monoclinic hafnium oxide, N dopant on an O site complexed with a Ca dopant on a Hf site (NO–CaHf), charge 0, spin 1/2, on the O site with 3 Hf at a mean 2.08 Å, about C1 symmetry, nucleus: O with 3 Hf at 2.02 to 2.12 Å, 2.61 Å from the atom with the most spin; r2SCAN on HSE06 geometries; nuclear quadrupole coupling constant of ¹⁷O 0.54 MHz; Voronoi spin population of the atom 0.016 electrons
molybdenum (Mo) (Im$\bar{3}$m), Y in solid solution; optB86b-vdW on r2SCAN geometries (remark: the same calculation in r2SCAN missed its lab check on differences between solutes); equilibrium activation energy for diffusion by the vacancy mechanism, relative to its most stable site 3.87 eV
nitrogen substituting for oxygen near the interface of amorphous Al$_2$O$_3$ on amorphous InGa$_3$Zn$_2$O$_8$, 6.3 Å into the amorphous InGa3Zn2O8 from interface 1, at a site bonded to 1 Ga + 2 In + 1 Zn, Fermi level at the VBM of amorphous InGa3Zn2O8, against N2 molecules and O2 molecules; hybrid DFT (HSE06) (remark: one site in one model; includes a wider rearrangement of the stack; a lower state of another sort isn't counted; not converged with the cell's size; an unsure charge correction; not checked against measurements); ΔE$_f$, charge state +4 -4.93 eV
clean Si$_{0.5}$Ge$_{0.5}$(001)-(2×1) surface, band of the rock of SiH3 bonded to Si (2 modes per cell) at the reacting site after the step Si2H6(g) → Si2H5* + H* (at the two atoms of one dimer (bare Si and bare Si)), simulation cell of 2.5 nm²; r2SCAN+rVV10 (remark: the product may have lower forms); assigned motion's contribution to the vibrational band 53 %
wurtzite aluminum nitride (P6$_3$mc), C dopant on an Al site (CAl), net spin moment: 0 μB for charge -1, 1 μB for charge -2, metastable defect configuration for charge -1; HISS (remark: it has rearranged away from the named sites; one charge is never the lowest (negative U); such values missed their lab check); vertical photoionization energy for electron emission from charge state -2 2.84 eV; vertical transition energy for radiative hole capture, initial charge state -2 3.78 eV
amorphous In-Ga-Zn oxide (In:Ga:Zn = 2:3:1), Ga atom (neighbours O at 1.80, 1.84, 1.86 and 1.86 Å; nearest metal Ga at 2.96 Å), defect-free, quenched sample 7; HSE06 ΔSCF on r2SCAN geometries (remark: not checked against measurements; a learned potential made the glass); gallium 2p core-level binding energy minus its mean value in the film without defects -0.25 eV
unsupported ultrathin film of rutile-phase GeO$_2$ (P42/mnm) consisting of 6 cation planes parallel to (101), 2×1 surface unit cell, area 46 Å², H$_2$O adsorbed on both sides, 6 on each; one-shot HSE06 on r2SCAN+rVV10 orbitals and geometries (remark: not checked against measurements); E − E(bulk P42/mnm rutile + free H$_2$O) at 0 K -147.4 meV per cation
complexation equilibrium [Cd(C$_3$H$_2$O$_4$)(H$_2$O)$_6$](aq) + C$_3$H$_2$O$_4$²⁻(aq) ⇌ [Cd(C$_3$H$_2$O$_4$)$_2$(H$_2$O)$_3$]²⁻(aq) + 3 H$_2$O, ligand, in any protonation state: malonate; ωB97M-V/SMD//B3LYP-D4 with 12 explicit outer waters (remark: this method missed its lab check; the method's mean absolute error on like measurements is 2.5 log units; a structure keeps a stray imaginary mode); lg K for complex formation at 25 °C 1.4; standard reaction free energy ΔG° at 25 °C -7.7 kJ/mol
interstitially incorporated Mo in amorphous TaC, relaxation started from the biggest holes in the network, averaged over sites; PBEsol on r2SCAN geometries (remark: not checked against measurements; a learned potential made the glass; an estimate, as the glass settled further at some sites; the glass settled further at some sites); E$_{sol}$ (ref. bulk Mo) -0.78 eV
the reaction SiBrCH3* → SiCH3* + Br* on Si-terminated ZrSi2(021) (axes c < a < b); RPBE//rev-vdW-DF2; E$_{TS}$ − E$_{IS}$, with the adsorbed reactant as initial state 0.34 eV
wz-GaN:Zn,Ti with 8.33% Zn and 8.33% Ti as percentages of all cation sites, (0001) film, -2% biaxial strain, Ga$_{40}$Zn$_4$Ti$_4$N$_{48}$ SQS cell, homogeneous polarization switching via the h-BN-like structure; HSE06 on r2SCAN+rVV10 geometries; computed band gap (at the transition state) 2.96 eV
an N dangling bond (backed by three Si) with S in place of the N near the interface of Si3N4 on Si(111), 5.1 Å into the amorphous Si3N4 from interface 1; HISS (remark: one site in one model; not checked against measurements); passivation reaction energy (negative if exothermic) exchanging atoms with orthorhombic S8 and N2 molecules (Fermi level at mid-gap of Si) 0.91 eV
a (100) superlattice of anatase TiO2 and ZrO2, 2 and 2 cation planes in turn, stress-free, space group Pc, the ideal anatase cell's axes, single domain at 0 K and fixed strain; DFT (LDA) (remark: the same calculation in r2SCAN+rVV10 missed its lab check; its symmetry isn't settled); secant permittivity along the layer normal between ±1 MV/cm 25.8; induced dipole moment per unit volume perpendicular to the layers at 1 MV/cm 2.19 μC/cm2; out-of-plane ESD at 1 MV/cm 1.09 J/cm³
reaction Ni(tmeda)Cl2* → Ni(CH3N(CH3)CH2CHN(CH3)CH3)Cl2* + H* on Al/Ni-terminated NiAl(110) precovered with 11.0 H per nm², 1.64 nm² cell, tmeda: tetramethylethylenediamine; rev-vdW-DF2 (remark: the surface itself rearranges); d(C–H) at the transition state for the bond being cleaved 1.93 Å; imaginary frequency of the transition state (magnitude, rigid slab) 778 cm⁻¹; Q$_{ads}$^TS (Bader, net) -0.84 e; ΔE$_{ZPE}$‡ for the forward reaction -0.24 eV
non-crystalline In–Ga–Zn oxide with [In]:[Ga]:[Zn] = 1:1:2, Zn atom (with a share of the trapped electrons; neighbours O at 1.97, 2.05 and 2.12 Å; nearest metal In at 2.60 Å; 2.46 Å from the defect) at interstitial H (charge -1; as a hydroxyl; nearest metals Zn at 2.5 Å, Zn at 2.5 Å, Zn at 2.7 Å, Ga at 2.8 Å and In at 3.1 Å); r2SCAN ΔSCF (remark: not checked against measurements; a learned potential made the glass; it may ionize in a larger cell; metals trap two of the electrons, and in HSE06 such forms are almost never as stable as charge +1; includes a lasting rearrangement of the glass; without the cell's charged background, about 0.2 eV higher per unit of positive charge); zinc 2p core-level binding energy minus its mean value in the film without defects -0.46 eV
planar-constrained hexagonal h-AlN with 8.33% of the cations replaced by Li and 16.7% by Ti, zero stress, one Al$_{36}$Ti$_8$Li$_4$N$_{48}$ special quasirandom structure (SQS); r2SCAN+rVV10 (remark: the same calculation in HSE06 missed its lab check); computed band gap (counting any defect levels) 1.11 eV